According to AMSET without the carriers' screening of phonons (r²SCAN's bands fitted to HSE06's, with spin-orbit coupling), YInN2 (space group R-3m) (temperature: 600, bands: hse06, carriers: holes, doping: 19) has a S (AMSET, p = 10¹⁹ cm⁻³, T = 600 K) of 480 uV/K, an AMSET-calculated p-type power factor maximized over carrier concentration at 600 K of 28.9 μW/(cm K²), a peak thermoelectric power factor (PF) for holes along the most favorable axis calculated with AMSET at 600 K of 33.8 μW/(cm K²), a best-to-worst-axis S²σ ratio at 600 K from AMSET, at the hole concentration that maximises the best-axis S²σ of 1.7 and a p-type zT_max at 600 K for an assumed κ$_{lat}$ of 0.87.
According to r2SCAN meta-GGA, the (001) surface of VO(PO4) (space group P4/nmm) has an ionisation energy of 7.9 eV.
At the r²SCAN+rVV10 level, monoclinic HfPbCl$_{6}$ (space group No. 15) shows an enthalpy of formation of -1.9 eV/atom.
At the Boltzmann equation in r²SCAN level, tetragonal Al$_{4}$CuAs$_{3}$Te$_{2}$ (space group No. 119) (temperature: 300) shows an avg. lattice thermal conductivity (LTC) at 300 K with the r2SCAN meta-GGA of 15.0 W m-1 K-1, a smallest principal value of the lattice thermal conductivity tensor at 300 K from the Boltzmann transport equation with r²SCAN of 7.20 W m-1 K-1, a κ$_{L}$ anisotropy (max/min) at 300 K from the r²SCAN phonon BTE of 2.63, an average frequency-normalised phonon linewidth at 300 K (Boltzmann transport, r2SCAN) of 0.52 % and a Wigner coherence term as a fraction of the total lattice thermal conductivity at 300 K (r2SCAN, Boltzmann transport) of 0.53 %.